{"compound": "regular As-As bond near the Al2O3/As-terminated GaAs(001) interface", "system": "1.0 Å into the GaAs from interface 1, the upper As-terminated (001) face of GaAs against Al2O3, total charge 0, reaction: As-As + NH3 → As-NH2 + H-As", "method": "r²SCAN+rVV10", "remark": "one path at one site in one model; the products have a lower arrangement; not checked against measurements", "final-state energy relative to the isolated neutral site and gas-phase NH3 [eV]": 0.90}